CH3C(CH)C(CH2)CH2* + O* -> CH3C(C)C(CH2)CH2* + OH* on Ru (10-15) | rev-vdW-DF2 (remark: not checked against measurements) | reaction energy (each species adsorbed separately): -0.25 eV
the reaction Zn(C2H5)* + H* → Zn* + C2H6* on Mo(110) | rev-vdW-DF2 (remark: this method puts whole depositions too far uphill) | reaction energy (each species adsorbed separately): -0.03 eV